We ran HSE06 ΔSCF on r²SCAN+rVV10 geometries on a Cl atom (bonded to Al; accepting an H bond from O; one of 2 alike) of intact adsorbed AlMeCl2 on amorphous SiO2 with 4.1 OH per nm² (coverage 0.69 per nm²) (remark: its lab check passed, but had no case like this; one small patch, and a learned potential made the glass; the surface is metastable, as it has a lower form) and found that its core-level Cl 2p3/2 binding energy (from the vacuum level of the adsorbate-free surface, calibrated to one measured line) is 204.82 eV.